Computed values

bare Si(001)-(2×1) surface, biaxial strain −3.0%, neutral Bi atom on Si's site, surface supercell of 2.22 nm² by r²SCAN+rVV10 → average length of the bonds to the host lattice formed by bismuth in the topmost atomic plane 2.70 Å, average bond length between Bi in the second atomic layer and its host neighbors 2.67 Å, mean Bi–host bond length at a layer-3 site between the dimer rows 2.63 Å, mean bond length of Bi to its host neighbors in the third layer below a dimer row 2.72 Å, mean Bi–host bond length in the fourth atomic layer (between the dimer rows) 2.63 Å, d̄(Bi–host), fourth layer, under-row site 2.60 Å